Calculated properties

1. VCuSi2 (space group C2): r2SCAN meta-GGA (remark: the magnetic order is undecided) magnetic moment 0.07 μB per atom
2. Li4O5Se (space group C2/c, #15): r2SCAN meta-GGA magnetic moment 0.00 μB per atom
3. GeSiS4 (space group I-4): r2SCAN meta-GGA magnetic moment 0.00 μB per atom
4. C3Sb4 (space group P321, #150): r²SCAN+rVV10 magnetic moment 0.00 μB per atom